First-principles data

SnPbSeTe (Pmc21); r²SCAN+rVV10; V/N 30 Å^3/atom
LaIrH6 (R-3m), +2.4% biaxial strain in the (11-20) plane; vdW-DF3-opt1; E_strain 4.853 meV per atom; average in-plane stress (tensile positive) 3.505 GPa
InAl2AsSb2 (P3m1); HSE06; formation enthalpy -0.3 eV/atom
Fr2TlIn3Cl6 (Amm2); optB88-vdW (remark: doubtful: it includes the strain energy of another functional's geometry); formation enthalpy -1.4 eV/atom
ZrTi2Ni3Si3 (P3m1), +3% isotropic strain within the (0001) plane; PBEsol; E_strain 25.36 meV per atom; average in-plane stress (tensile positive) 8.876 GPa
NaLi2MoF6 (R-3), uniaxially strained by +3% along [0001]; r2SCAN; minimum optical phonon frequency ω_min at the Γ point (imaginary modes negative) 110.5 cm^-1
full-Heusler MnCo2Al; LDA; minimum optical phonon frequency ω_min at the Γ point (imaginary modes negative) 252.5 cm^-1
Fe5Ru (Cmmm); r2SCAN; formation enthalpy 0.0 eV/atom
SrLaNi2N2 (P-4m2); LDA (remark: doubtful: it includes the strain energy of another functional's geometry); formation enthalpy -0.9 eV/atom
Zr2PtPdSi2 (P-6m2); PBEsol (remark: without LO-TO splitting); top zone-centre optical mode 362 cm^-1
KBiW2O8 (I-4); PBEsol; minimum optical phonon frequency ω_min at the Γ point (imaginary modes negative) 23.71 cm^-1; average high-frequency dielectric constant 4.754; n_avg (long-wavelength limit, mean over directions) 2.180; Δn (n_e − n_o) -0.063
HfNbC (R3m), on the lattice of TiNbC; PBEsol; mean density of states in a window of roughly ±0.2 eV centred on E_F 0.625 states/eV per atom; average Fermi velocity 3.988 10⁵ m/s; directionally averaged bare plasma frequency 4.984 eV; Drude ħω_p (ab-plane component) 4.817 eV; unscreened plasma frequency along c 5.303 eV; ρ × λ (directional average) 9.898 10⁻¹⁶ Ω m²
zinc-blende MgSe (F-43m), +1.5% biaxial strain in the (111) plane; PBEsol+D3; V/N 26 Å^3/atom
Ni2InSn (P63/mmc); PET-OMat-S (machine-learned potential) (remark: without LO-TO splitting); top zone-centre optical mode 212 cm^-1
MgHg2Be2ZnS6 (Cm); r2SCAN; mass density 4.860 g/cm^3; ⟨d_NN⟩ 2.232 Å; lattice constant a 20.08 Å; lattice constant b 3.767 Å; c 6.335 Å; lattice angle β of the conventional cell 90.05 deg
Pt2Al (I4/mmm); BLYP; theoretical electronic band gap 0.0 eV
KAgZn3S3O (Cm); HSE06; maximum zone-centre phonon frequency ω_max of the modelled cell 514.9 cm^-1
CaLaIr (P3m1); HSE06; theoretical electronic band gap 0.0 eV
Cs2MoO2S2 (C2/c); PBEsol (remark: without LO-TO splitting); top zone-centre optical mode 870 cm^-1
RhCo3Zn4 (P4/mmm), on the lattice of RhPt3Zn4; PBEsol (remark: without LO-TO splitting); top zone-centre optical mode 202 cm^-1
orthorhombic potassium niobate, -1.2% isotropic strain within the (001) plane; r2SCAN; minimum optical phonon frequency ω_min at the Γ point (imaginary modes negative) 146.2 cm^-1; average high-frequency dielectric constant 4.868; n_avg (long-wavelength limit, mean over directions) 2.206 [experimental value: unstrained KNbO3 (Amm2): electronic permittivity = 4.69, refractive index = 2.2912 (single crystal, at 600 nm)]
Tl3VSe4 (I-43m); r2SCAN; maximum zone-centre phonon frequency ω_max of the modelled cell 374.4 cm^-1
Na2CuAsSe4 (I-42m); v2-sregTM (remark: doubtful: the gap is so narrow that the bands may be inverted); orientationally averaged effective hole mass (harmonic average) 1.563 m_e
LaAl (P63/mmc); BEEF-vdW (remark: doubtful); mean density of states in a window of roughly ±0.2 eV centred on E_F 0.889 states/eV per atom
La2YGe (P4/mmm); SCAN+rVV10; mean density of states in a window of roughly ±0.2 eV centred on E_F 1.089 states/eV per atom; average Fermi velocity 3.612 10⁵ m/s
VZr2TiN4 (Cmmm); PBEsol; theoretical electronic band gap 0.0 eV
VNi (P21/m); r²SCAN+rVV10; formation enthalpy -0.2 eV/atom
VWAl (Cmcm); PET-OMat-S (machine-learned potential); V/N 15 Å^3/atom
Ta2ZnAl (Amm2); HSE06; isotropic aggregate V_S 2.421 km s⁻¹; elastic Debye temperature θ_D 318.2 K
CdInPSe (R3m); PBEsol; V/N 27 Å^3/atom
Al3PAsSb (P3m1); PET-MAD-S 1.6 (machine-learned potential); minimum optical phonon frequency ω_min at the Γ point (imaginary modes negative) 40.76 cm^-1
ScInY2N4 (C2/m); r2SCAN; formation enthalpy -1.5 eV/atom